Computed values

Ni2O3 (R-3c), (0001) surface, 8.8 Å film | DFT (LDA) (remark: doubtful: it includes the strain energy of another functional's geometry) | E_surf: 1.3 J/m2
MgIn3 (I4/mmm), (100) surface, 11.5 Å film | PBE+D3(BJ) (remark: doubtful: it includes the strain energy of another functional's geometry) | E_surf: 0.7 J/m2